Simulation summary

NbOCl3 in P-421m by r2SCAN+rVV10 and r2SCAN => frequency of the strongest IR mode 649 cm^-1, IR intensity of the most intense mode 3003 km/mol, summed IR intensity ΣI_IR 3995 km/mol, highest LO frequency of the IR-active modes 869 cm^-1
spinel Si3N4 by r²SCAN => first moment of the normalized silicon partial phonon density of states 502 cm^-1, first moment of the normalized nitrogen partial phonon density of states 693 cm^-1
C4H12N2NiO6S2 in P21/c by r2SCAN+rVV10 => rms displacement of Ni along the a axis at 298 K 0.100 angstrom, rms vibrational amplitude of Ni in the b direction at 298 K 0.113 angstrom, root-mean-square displacement of nickel along the c axis at 298 K 0.109 angstrom, rms displacement of C along the a axis at 298 K 0.126 angstrom, rms vibrational amplitude of C in the b direction at 298 K 0.117 angstrom, root-mean-square displacement of carbon along the c axis at 298 K 0.136 angstrom
FeO in C2/c, at 300 K by r2SCAN+U => phonon thermal conductivity (κ_ph) 9.9 W m-1 K-1, κ_L (isotopically pure) 9.9 W m-1 K-1, κ_L at 100 nm grain size 7.0 W m-1 K-1, thermal diffusivity of the lattice 2.9 mm²/s, constant-volume heat capacity 3.39 MJ/(m³ K), heat-capacity-weighted anharmonic linewidth-to-frequency ratio in percent 3.4 [measured: FeO (wustite, Fm-3m): thermal conductivity = 10 W/(m K) (296 K)]